{"formula": "a-InGaZnO (In:Ga:Zn = 5:1:6)", "case": "In atom (bonded to 6 O at 2.06 to 2.33 Å), quenched sample no. 1, free of defects", "xc": "LAK on r2SCAN geometries", "remark": "such values missed their lab check, which had only other elements; a learned potential made the glass", "¹¹⁵In C_Q [MHz]": -178}
{"formula": "a-InGaZnO (In:Ga:Zn = 3:1:2)", "case": "In atom (bonded to 6 O; 2.72 Å from the defect) at interstitial H (charge +1; as a hydroxyl; nearest metals Zn at 2.5 Å, In at 2.7 Å, Ga at 2.8 Å, Ga at 3.0 Å and In at 3.1 Å)", "xc": "LAK on r2SCAN geometries", "remark": "such values missed their lab check, which had only other elements; a learned potential made the glass; the structure isn't a minimum in HSE06", "¹¹⁵In C_Q [MHz]": 158}
{"formula": "amorphous InGaZnO4 (a-InGaZnO4)", "case": "In atom (bonded to 5 O; 3.29 Å from the defect) at an O vacancy holding one H (charge -1; as H on metal; the missing O was bonded to 1 In, 1 Ga and 1 Zn; nearest metals In at 1.8 Å, Zn at 1.9 Å, Ga at 2.1 Å, In at 2.7 Å and In at 3.5 Å)", "xc": "LAK on r2SCAN geometries", "remark": "such values missed their lab check, which had only other elements; a learned potential made the glass; it may ionize in a larger cell; metals trap two of the electrons, and in HSE06 such forms are almost never as stable as charge +1", "¹¹⁵In C_Q [MHz]": -171}
{"formula": "a-InGaZnO (In:Ga:Zn = 4:1:1)", "case": "In atom (bonded to 5 O; 3.45 Å from the defect) at an O vacancy holding one H (charge -1; as H on metal; the missing O was bonded to 4 In; nearest metals In at 1.8 Å, In at 2.0 Å, In at 2.6 Å, In at 2.8 Å and In at 3.4 Å)", "xc": "HSE06 on r2SCAN geometries", "remark": "such values missed their lab check, which had only other elements; a learned potential made the glass; it may ionize in a larger cell; metals trap two of the electrons, and in HSE06 such forms are almost never as stable as charge +1", "¹¹⁵In C_Q [MHz]": 300}
{"formula": "amorphous oxide of In and Ga in the atomic ratio 3:1", "case": "In atom (bonded to 6 O; 3.41 Å from the defect) at an O vacancy holding one H (charge -1; as H on metal; the missing O was bonded to 2 In and 1 Ga; nearest metals In at 2.0 Å, In at 2.0 Å, In at 3.4 Å, In at 3.4 Å and In at 3.5 Å)", "xc": "LAK on r2SCAN geometries", "remark": "such values missed their lab check, which had only other elements; a learned potential made the glass; metals trap two of the electrons, and in HSE06 such forms are almost never as stable as charge +1", "¹¹⁵In C_Q [MHz]": 314}
{"formula": "amorphous In-Ga-Zn oxide (In:Ga:Zn = 2:1:1)", "case": "In atom (bonded to 6 O; 2.67 Å from the defect) at interstitial H (charge +1; as a hydroxyl; nearest metals Ga at 2.3 Å, Zn at 2.5 Å, In at 2.7 Å, Ga at 2.7 Å and Zn at 2.8 Å)", "xc": "DFT-r2SCAN", "remark": "such values missed their lab check, which had only other elements; a learned potential made the glass", "¹¹⁵In C_Q [MHz]": -163, "EFG asymmetry parameter η": 0.74}
{"formula": "amorphous In-Ga-Zn oxide (In:Ga:Zn = 10:1:1)", "case": "In atom (bonded to 6 O; 2.59 Å from the defect) at an O vacancy holding one H (charge +1; as H on metal; the missing O was bonded to 4 In; nearest metals In at 2.1 Å, In at 2.2 Å, In at 2.3 Å, In at 2.6 Å and In at 3.5 Å)", "xc": "DFT-r2SCAN", "remark": "such values missed their lab check, which had only other elements; a learned potential made the glass", "¹¹⁵In C_Q [MHz]": 233, "EFG asymmetry parameter η": 0.72}
{"formula": "amorphous oxide of In and Zn in the atomic ratio 1:1", "case": "In atom (bonded to 5 O; to 6 O without the defect; 2.29 Å from the defect) at an O vacancy holding two H (charge +2; as one H on metal and a hydroxyl; the missing O was bonded to 2 In and 1 Zn; nearest metals Zn at 1.9 Å, In at 2.0 Å, In at 2.3 Å, In at 3.2 Å and In at 3.4 Å)", "xc": "HSE06 on r2SCAN geometries", "remark": "such values missed their lab check, which had only other elements; a learned potential made the glass; the sign means little, as η is near 1", "¹¹⁵In C_Q [MHz]": -294}
{"formula": "amorphous In2O3", "case": "In atom (bonded to 5 O; to 6 O without the defect; 2.63 Å from the defect) at an O vacancy holding one H (charge +1; as H on metal; the missing O was bonded to 4 In; nearest metals In at 2.2 Å, In at 2.2 Å, In at 2.4 Å, In at 2.6 Å and In at 3.6 Å)", "xc": "DFT-r2SCAN", "remark": "such values missed their lab check, which had only other elements; a learned potential made the glass; includes a lasting rearrangement of the glass", "¹¹⁵In C_Q [MHz]": 193, "EFG asymmetry parameter η": 0.89}
{"formula": "a-InGaZnO (In:Ga:Zn = 2:1:2)", "case": "In atom (bonded to 5 O at 2.09 to 2.22 Å), quenched sample no. 1, free of defects", "xc": "DFT-r2SCAN", "remark": "such values missed their lab check, which had only other elements; a learned potential made the glass", "¹¹⁵In C_Q [MHz]": 183, "EFG asymmetry parameter η": 0.82}
{"formula": "a-InGaZnO (In:Ga:Zn = 1:4:1)", "case": "In atom (with a share of the trapped electrons; neighbours O at 2.08, 2.16, 2.35 and 2.42 Å; nearest metal Ga at 2.67 Å; 1.68 Å from the defect) at an O vacancy (charge 0; the missing O was bonded to 1 In and 1 Ga; nearest metals Ga at 1.6 Å, In at 1.7 Å, Ga at 2.8 Å, Zn at 3.0 Å and Ga at 3.7 Å)", "xc": "DFT-r2SCAN", "remark": "such values missed their lab check, which had only other elements; a learned potential made the glass", "¹¹⁵In C_Q [MHz]": -369, "EFG asymmetry parameter η": 0.64}
{"formula": "a-InGaZnO (In:Ga:Zn = 5:1:3)", "case": "In atom (bonded to 6 O; 3.43 Å from the defect) at an O vacancy (charge +2; the missing O was bonded to 2 In and 1 Zn; nearest metals Zn at 2.0 Å, In at 2.4 Å, In at 2.5 Å, In at 3.4 Å and In at 3.5 Å)", "xc": "HSE06 on r2SCAN geometries", "remark": "such values missed their lab check, which had only other elements; a learned potential made the glass", "¹¹⁵In C_Q [MHz]": 197}
{"formula": "a-InGaZnO (In:Ga:Zn = 2:3:1)", "case": "In atom (bonded to 5 O; to 6 O without the defect; 2.50 Å from the defect) at an O vacancy holding one H (charge +1; as H on metal; the missing O was bonded to 2 In, 1 Ga and 1 Zn; nearest metals Ga at 1.8 Å, In at 2.1 Å, Zn at 2.5 Å, In at 2.5 Å and In at 3.6 Å)", "xc": "HSE06 on r2SCAN geometries", "remark": "such values missed their lab check, which had only other elements; a learned potential made the glass", "¹¹⁵In C_Q [MHz]": -308}
{"formula": "a-InGaZnO (In:Ga:Zn = 1:1:4)", "case": "In atom (bonded to 6 O at 2.11 to 2.59 Å), quenched sample no. 2, free of defects", "xc": "LAK on r2SCAN geometries", "remark": "such values missed their lab check, which had only other elements; a learned potential made the glass", "¹¹⁵In C_Q [MHz]": 231}
{"formula": "amorphous In-Ga-Zn oxide (In:Ga:Zn = 1:3:6)", "case": "In atom (neighbours O at 2.01, 2.12, 2.17, 2.40 and 2.51 Å; nearest metal Zn at 3.13 Å; 2.28 Å from the defect) at an O vacancy (charge +2; the missing O was bonded to 1 In and 2 Zn; nearest metals In at 2.3 Å, Zn at 2.6 Å, Zn at 2.9 Å, Zn at 2.9 Å and Zn at 3.1 Å)", "xc": "LAK on r2SCAN geometries", "remark": "such values missed their lab check, which had only other elements; a learned potential made the glass; the sign means little, as η is near 1", "¹¹⁵In C_Q [MHz]": 277, "EFG asymmetry parameter η": 0.92}
{"formula": "a-InGaZnO (In:Ga:Zn = 1:2:1)", "case": "In atom (bonded to 6 O; 2.46 Å from the defect) at interstitial H (charge -1; as a hydroxyl; nearest metals Ga at 2.3 Å, In at 2.5 Å, Ga at 2.6 Å, In at 2.8 Å and Ga at 2.9 Å)", "xc": "DFT-r2SCAN", "remark": "such values missed their lab check, which had only other elements; a learned potential made the glass; it may ionize in a larger cell; metals trap two of the electrons, and in HSE06 such forms are almost never as stable as charge +1; includes a lasting rearrangement of the glass", "¹¹⁵In C_Q [MHz]": 215, "EFG asymmetry parameter η": 0.40}